Calculated properties

## a-InGaZnO₄ (cooling rate 270 K/ps), Ga atom (bonded to 4 O; 3.38 Å from the defect) at an O vacancy holding one H (charge +1; as H on metal; the missing O was bonded to 2 In, 1 Ga and 1 Zn; nearest metals In at 2.0 Å, Zn at 2.2 Å, In at 2.8 Å, Ga at 3.3 Å and Ga at 3.5 Å)
DFT-r2SCAN results
remark: such values missed their lab check; a learned potential made the glass; includes a lasting rearrangement of the glass
quadrupole coupling C_Q of ⁷¹Ga: 26.6 MHz
field-gradient asymmetry η: 0.24